We ran GGA-PBEsol on Li2 Nb1 O6 Ta1 (R3) and found that its calculated band gap is 3.52 eV.

We ran HSE06@PBE on a nanosheet of ordered Ge0.5Si0.5P (Cm) (1 layer) and found that its calculated band gap is 2.39 eV.

When ordered Sr0.5Ca0.5O (11-20) (P-6m2) (5.1 Å film) is calculated with HSE06+D3(BJ), the calculated band gap is 1.77 eV.

We ran rVV10 on beta-MgCl2 (P-3m1) and found that its calculated band gap is 5.11 eV. In the lab, MgCl2 (R-3m) shows a band gap of 9.2 eV.